Computed values

KH2PO3S (Cm); vdW-DF; mean electron effective mass: 0.48 m_e
ordered Cd<sub>0.5</sub>Zn<sub>0.5</sub>Se<sub>0.75</sub>Te<sub>0.25</sub> (C2), (001) plane strained biaxially by -0.5%; r²SCAN; mean electron effective mass: 0.10 m_e
SrAuTeF (P4/nmm); GGA-PBEsol; mean electron effective mass: 0.17 m_e
MnPtO<sub>3</sub> (manganese platinum oxide) (R-3); GGA-PBEsol; mean electron effective mass: 2.25 m_e
YSO (Cm); GGA-PBEsol (remark: doubtful); mean electron effective mass: 1.77 m_e
BaHfSb2O8 (C2/m); r²SCAN; mean electron effective mass: 0.48 m_e
magnesium sulfide (MgS) (Cmcm); rev-vdW-DF2; mean electron effective mass: 0.52 m_e
WSSe (P-6m2), -0.5% biaxial strain in the (0001) plane; GFN1-xTB (tight binding) (remark: doubtful: it relaxed to a cell whose proportions differ from the given one's by over 8%); mean electron effective mass: 0.59 m_e
GeLi<sub>2</sub>Se<sub>4</sub>Zn (I-42m); r²SCAN (remark: doubtful); mean electron effective mass: 0.22 m_e
CsInBr<sub>3</sub> (cesium indium bromide) (R-3); TASK; mean electron effective mass: 0.26 m_e
La<sub>2</sub>YLuO<sub>6</sub> (lanthanum yttrium lutetium oxide) (Pm); r²SCAN; mean electron effective mass: 1.22 m_e
C<sub>12</sub>H<sub>18</sub>Cd<sub>2</sub>Cl<sub>4</sub>N<sub>6</sub>Se<sub>2</sub> (P-1); PBEsol+D3 (remark: doubtful); mean electron effective mass: 3.00 m_e
InScB2N4 (I-42m); DFT-LDA (remark: doubtful); mean electron effective mass: 0.64 m_e
monoclinic carbon tetrabromide, pressure: 6 GPa; r2SCAN+D3(BJ); mean electron effective mass: 1.55 m_e
C6H6In2I2Se4 (P-1), at 1 GPa; rVV10; mean electron effective mass: 0.60 m_e
BiBr<sub>2</sub>Ca<sub>8</sub>PTe<sub>4</sub> (C222); r²SCAN; mean electron effective mass: 0.38 m_e
neon (Ne) (Im-3m), (001) plane strained biaxially by +1%; DFT-LDA; mean electron effective mass: 0.72 m_e; vs experimental value: unstrained Ne (solid, Fm-3m): electron mass 0.5 m_e (from Wannier series of methyl iodide impurity, impurity absorption spectra)
Mg2ZrGeN4 (P2/m); EV93; mean electron effective mass: 0.17 m_e
matlockite-type BaFI (P4/nmm); GGA-PBEsol; mean electron effective mass: 0.46 m_e
CdHgZn3Se5 (Imm2), +1% biaxial strain in the (001) plane; r²SCAN; mean electron effective mass: 0.09 m_e
As<sub>2</sub>O<sub>8</sub>PbTi (C2/m), (010) plane strained biaxially by +1.5%; vdW-DF2; mean electron effective mass: 1.19 m_e
Be<sub>3</sub>Cd<sub>3</sub>SeTe<sub>5</sub> (P3m1), lattice parameters set to Be<sub>3</sub>Zn<sub>3</sub>SeTe<sub>5</sub> values; SCAN+rVV10; mean electron effective mass: 0.22 m_e
Ca<sub>2</sub>HfS<sub>4</sub> (calcium hafnium sulfide) (Pbam), lattice parameters set to Sr<sub>2</sub>HfS<sub>4</sub> values; r²SCAN; mean electron effective mass: 0.61 m_e
YGaO<sub>3</sub> (yttrium gallium oxide) (Pm-3m); HSE; mean electron effective mass: 0.49 m_e
Ac2HfN2O2 (I4/mmm); mBEEF (remark: doubtful); mean electron effective mass: 0.30 m_e
Ta<sub>4</sub>Ir<sub>5</sub>Bi<sub>5</sub> intermetallic (I-4); GGA-PBEsol (remark: doubtful: two programs disagree under PBEsol); mean electron effective mass: 0.78 m_e
otavite (cadmium carbonate) (R-3c); r²SCAN; mean electron effective mass: 0.54 m_e
silica (SiO<sub>2</sub>) (P6<sub>3</sub>22), uniaxial strain ε = -1% along [1-100]; TM; mean electron effective mass: 0.58 m_e; vs experimental value: SiO2 (amorphous): electron mass 0.5 m_e (film, tunnelling effective mass, thermally grown thin oxide, Fowler-Nordheim tunnelling)
Ag<sub>2</sub>CdS<sub>4</sub>Si (I-42m); r²SCAN; mean electron effective mass: 0.21 m_e
NiTa<sub>2</sub>Cl<sub>12</sub> (nickel tantalum chloride) (P-1), uniaxial strain ε = -2.4% along [100]; rVV10 (remark: doubtful); mean electron effective mass: 4.05 m_e
Cl<sub>2</sub>FLa (R3m), uniaxial strain ε = +1% along [1-100]; rev-vdW-DF2 (remark: doubtful: the pseudopotential, basis or grid may have caused an error); mean electron effective mass: 2.24 m_e
NiPt<sub>3</sub>O<sub>8</sub> (nickel platinum oxide) (P-3m1); TASK (remark: doubtful); mean electron effective mass: 2.32 m_e